amorphous In-Ga-Zn oxide (In:Ga:Zn = 2:3:1), O atom (bonded to 2 In and 2 Ga at 1.89 to 2.42 Å), defect-free, quenched sample 5 | r2SCAN (remark: such values missed their lab check; a learned potential made the glass) | quadrupole coupling C_Q of ¹⁷O: -3.65 MHz | field-gradient asymmetry η: 0.75
Si, substitutional O, μ<sub>tot</sub>(q = +1) = 1 μB, μ<sub>tot</sub>(q = 0) = 0 μB | DD-r2SCAN (remark: it has rearranged away from the named sites; a lower electronic state was found; such values missed their lab check) | effective phonon energy (charge +1, along the +1/0 configuration coordinate): 16 meV | relaxation energy (charge 0, from the geometry of charge +1): 0.30 eV | Huang Rhys factor (charge 0, from the geometry of charge +1): 25 | effective phonon energy (charge 0, along the +1/0 configuration coordinate): 12 meV | emission width at 0 K (electron capture at charge +1): 0.10 eV
AlI3 adsorbed on Al/Sc-terminated Al3Sc(111) precovered with 5.2 I per nm², 1.16 nm² cell | rev-vdW-DF2 (remark: an adsorbed state may be short-lived) | net Bader charge on the adsorbate: -0.70 e | work function change on adsorption: 0.55 eV | highest harmonic wavenumber of the adsorbate: 311 cm-1
monatomic N adsorbed on the OH- and H-covered (110) face of GaAs (one OH on every outermost Ga, one H on every outermost As), adsorbate loading of 0.74 per nm² | ωB97M-V//r2SCAN+rVV10 (remark: not checked against measurements; the surface is metastable, as it has a lower form; at best metastable, as a reacted form is lower in r2SCAN+rVV10; a bond of the surface opens) | adsorption energy (negative if bound): -3.00 eV | adsorption energy (against half a free N2 molecule): 2.01 eV
GaN, defect pair of a N self-interstitial and a Sn substitutional on Ga, charge 0, C1 but nearly Cs symmetry, local vibrational mode: the 3rd highest of 4, in a phonon gap | PBEsol at r2SCAN's lattice (remark: its lab check passed, but had no case like this) | harmonic wavenumber: 501 cm-1
gaseous SeO2, name: selenium dioxide | binary-encounter-Bethe (BEB) theory on G0W0 levels//ωB97X-D3(BJ) (remark: not checked against measurements) | electron-impact ionization rate coefficient (Maxwellian electrons, kT = 2 eV): 7e-17 m³/s | electron-impact ionization rate coefficient (Maxwellian electrons, kT = 3 eV): 7.7e-16 m³/s | electron-impact ionization rate coefficient (Maxwellian electrons, kT = 5 eV): 6.2e-15 m³/s | electron-impact ionization rate coefficient (Maxwellian electrons, kT = 10 eV): 3.8e-14 m³/s
reaction Me-amd* → CH3NC(CH3)NCH2* + H* on Sc/Si-terminated ScSi(010) (axes c < a < b), Me-amd: N,N'-dimethylacetamidinate | optB88-vdW//rev-vdW-DF2 (remark: not checked against measurements) | reaction energy (each species adsorbed separately): 0.40 eV
α-cristobalite SiO2(101) with 4.9 single silanols per nm², reaction O-WCl4* + H2S → O-WCl3(SH)* + HCl (co-reactant's ligand exchange; following O-H* + WCl5 → O-WCl4* + HCl; the grafted W is bonded to one O and one OH of the surface), 1.63 nm² cell | transition-state theory on HSE06-D3(BJ)//r2SCAN+rVV10 with a ωB97M-V cluster correction (remark: r2SCAN+rVV10 missed its lab check on barriers; the products lie above the transition state; the saddle may be that of another motion) | log10 of the rate of crossing the barrier in s⁻¹ (from the gas at 1 Torr, per free site, 100 °C): 2.3 | log10 of the rate of crossing the barrier in s⁻¹ (from the gas at 1 Torr, per free site, 200 °C): 2.4 | log10 of the rate of crossing the barrier in s⁻¹ (from the gas at 1 Torr, per free site, 300 °C): 2.4 | log10 of the rate of crossing the barrier in s⁻¹ (from the gas at 1 Torr, per free site, 400 °C): 2.5 | log10 of the rate constant of crossing the barrier in s⁻¹ (from the adsorbed state, 100 °C): 3.0 | log10 of the rate constant of crossing the barrier in s⁻¹ (from the adsorbed state, 200 °C): 5.2
Ga_Si defect 2.6 Å beneath the Si/Ti-terminated (0001) surface of Ti<sub>5</sub>Si<sub>3</sub> | r2SCAN+rVV10 on rescaled rev-vdW-DF2 geometries (remark: the same calculation in rev-vdW-DF2 missed its lab check on pure metals; the slab may have a lower magnetic state) | substitution energy (Ga taken from gaseous GaH3 minus 3/2 H2, Si returned to solid Si): -0.79 eV | segregation energy (from the like site 5.1 Å deep, negative if this site is favored): -0.04 eV
yttrium interstitial in amorphous hydrogenated silicon, 10 at.% hydrogen, charge +1, Fermi level at the gap centre, ⟨lowest-energy site⟩ averaged over the simulation cells | DD-PBE0 on r2SCAN geometries (remark: not checked against measurements; a learned potential made the glass; the glass settled further in some cells) | solution energy (against a free Y atom): -5.22 eV
bare Ge(111), with adatoms and rest atoms (2×2), etch step PF3(g) → F (on 1 Ge) + PF2 (on 1 Ge) (PF3 breaking its P-F bond), 1.66 nm² supercell | r2SCAN+rVV10 | zero-point correction to the activation barrier (from the adsorbed state): -0.01 eV | zero-point correction to the transition-state energy (relative to the separated reactants): 0.00 eV | zero-point correction to the adsorption energy before reaction: 0.01 eV | zero-point correction to the reaction energy (from the separated reactants to the product): 0.01 eV
aqueous complexation reaction [Zr(OH)<sub>2</sub>(H<sub>2</sub>O)<sub>6</sub>]2+ + C<sub>6</sub>H<sub>6</sub>O = [Zr(C<sub>6</sub>H<sub>5</sub>O)(OH)(H<sub>2</sub>O)<sub>6</sub>]2+ + H<sub>2</sub>O, ligand, in any protonation state: phenolate | ωB97M-V/SMD//B3LYP-D4 with 12 explicit outer waters (remark: not checked against measurements, and ωB97M-V/SMD's mean absolute error on binding constants is 2.5 log units) | log10 of the equilibrium constant at 25 °C: 1.0 | standard Gibbs energy of reaction at 25 °C: -5.6 kJ/mol
tetragonal Pt<sub>2</sub>Si (I4/mmm, #139), freestanding NW (wire axis ∥ [110], D = 0.92 nm), 24-atom Pt<sub>16</sub>Si<sub>8</sub> repeat unit, axial transport at 300 K | RPBE on rescaled r2SCAN geometries (remark: not checked against measurements; gapped, so only thermal carriers conduct and the value is very unsure) | ballistic conductance: 0.558 G₀ | ballistic conductance per cross-sectional area: 0.0634 ×10¹⁵ S/m² | ratio to the bulk's ballistic conductance per area: 0.119 | ratio to the bulk's conductivity (at the same constant relaxation time): 0.0345
the reaction MoCl5(g) + 9/2 SiH3N(CH3)2(g) → MoSi2(s) + 9/2 CH3NCH2(g) + 5/2 SiCl2(g) + 9 H2(g) | r2SCAN+rVV10//rev-vdW-DF2 (remark: this method missed its lab check, putting depositions too far uphill) | electronic reaction energy: 6.51 eV | reaction free energy with each gas at 1 bar (200 °C): -1.00 eV | reaction free energy with each gas at 1 bar (300 °C): -2.32 eV | reaction free energy with each gas at 1 bar (400 °C): -3.65 eV
amorphous HfO2 on amorphous In2O3, Hf atom (bonded to 5 O at 1.95 to 2.50 Å and 1 N at 2.22 Å; bonded to the added N; 1.0 Å into the amorphous HfO2 from the interface) at an O vacancy with added NH (charge +5; spin moment 1 μB; 1.3 Å into the amorphous In2O3 from the interface) in a stack | HSE06 (remark: one small model of the interface; includes a wider rearrangement of the stack; atoms move off their sites; the passivant doesn't stay bonded at the defect) | intrinsic-atomic-orbital (IAO) charge of Hf (ground state): 1.57 e
amorphous Ga2O3, Ga atom (bonded to 4 O; 2.73 Å from the defect) at interstitial H (charge -1; as a hydroxyl; nearest metals Ga at 2.4 Å, Ga at 2.5 Å, Ga at 2.7 Å, Ga at 2.7 Å and Ga at 2.8 Å) | r2SCAN (remark: such values missed their lab check; a learned potential made the glass; metals trap two of the electrons) | quadrupole coupling C_Q of ⁷¹Ga: 24.5 MHz | field-gradient asymmetry η: 0.33